Simulation summary

Q: What does ωB97X-D3(BJ) give for gaseous Al(NMe2)3 (name: tris(dimethylamido)aluminium)?
A: The energy of zero-point vibrations is 6.773 eV.

Q: What does ωB97X-D3(BJ) give for gaseous SiH2(NHtBu)⁺ (singlet, cation of: (tert-butylamido)dihydridosilicon)?
A: The energy of zero-point vibrations is 4.274 eV.

Task: estimate the ωB97X-D3(BJ) result for gaseous AsH2(OiPr)⁺ (doublet, cation of: isopropoxyarsine) (remark: the ion is at best metastable).
Answer: energy of zero-point vibrations 3.126 eV

Q: What does ωB97X-D3(BJ) give for gaseous MoMeCl3⁻ (quartet, anion of: trichloro(methyl)molybdenum)?
A: The energy of zero-point vibrations is 1.037 eV, the smallest harmonic wavenumber is 56 1/cm and the highest harmonic vibrational frequency is 3131 1/cm.

Task: estimate the ωB97X-D3(BJ) result for gaseous GaI (name: gallium monoiodide).
Answer: energy of zero-point vibrations 0.015 eV and harmonic frequency 238 1/cm

Q: What does ωB97X-D3(BJ) give for gaseous BMe(OMe)⁻ (singlet, anion of: methoxo(methyl)boron)?
A: The energy of zero-point vibrations is 2.167 eV.

Q: What does ωB97X-D3(BJ) give for gaseous SbH2(tBu) (name: (tert-butyl)dihydridoantimony)?
A: The energy of zero-point vibrations is 3.698 eV.

Task: estimate the ωB97X-D3(BJ) result for gaseous W(OH)4 (name: tetrahydroxotungsten).
Answer: energy of zero-point vibrations 1.459 eV

Task: estimate the ωB97X-D3(BJ) result for gaseous HfCp2Me2 (name: bis(cyclopentadienyl)dimethylhafnium).
Answer: energy of zero-point vibrations 6.566 eV

Task: estimate the ωB97X-D3(BJ) result for gaseous RuMeF2⁺ (quintet, cation of: difluoro(methyl)ruthenium) (remark: a ground state's spin is unsure).
Answer: energy of zero-point vibrations 1.074 eV, smallest harmonic wavenumber 64 1/cm and highest harmonic vibrational frequency 3198 1/cm

Q: What does ωB97X-D3(BJ) give for gaseous GaBr3(SMe2)⁻ (doublet, in loosely held pieces, anion of: tribromo(dimethyl sulfide)gallium)?
A: The energy of zero-point vibrations is 2.160 eV.

Q: What does ωB97X-D3(BJ) give for gaseous SiCl(NHMe)⁻ (doublet, anion of: chloro(methylamido)silicon)?
A: The energy of zero-point vibrations is 1.493 eV, the smallest harmonic wavenumber is 89 1/cm and the highest harmonic vibrational frequency is 3552 1/cm.

Q: What does ωB97X-D3(BJ) give for gaseous Me2S (name: dimethyl sulfide)?
A: The energy of zero-point vibrations is 2.079 eV.

Q: What does ωB97X-D3(BJ) give for gaseous SbBr2⁺ (singlet, cation of: antimony dibromide)?
A: The energy of zero-point vibrations is 0.046 eV.

Q: What does ωB97X-D3(BJ) give for gaseous Ru(C2Me2)(CO)3 (name: (2-butyne)tricarbonylruthenium)?
A: The energy of zero-point vibrations is 3.048 eV.

Q: What does ωB97X-D3(BJ) give for gaseous BaI⁺ (singlet, cation of: barium monoiodide) (remark: the ion may have a lower form)?
A: The energy of zero-point vibrations is 0.014 eV and the harmonic frequency is 228 1/cm.